Calculated properties

| Formula | Symmetry | Theory | Bulk modulus K [GPa] |
|---|---|---|---|
| Pa2CoC2 | I4/mmm, #139 | r²SCAN | 155 |
| Hg2ZnTe3 | Cc | r2SCAN+rVV10 | 46 |
| KTc4O8 | C2/m | r²SCAN | 150 |
| AlCr7O12 | P3, #143 | r2SCAN+U | 231 |